formula, symmetry, functional, result
Cd3SbSe4I, #186, r²SCAN+D4, calculated density 5.53 g/cm3
BaP2N4, #182, r²SCAN, calculated density 4.59 g/cm3; cohesive energy of the solid 4.98 eV per atom